At the PBEsol level, tetragonal Mn4YLu [I-4m2] shows a G of 48 GPa and a Young's modulus of elasticity of 124 GPa.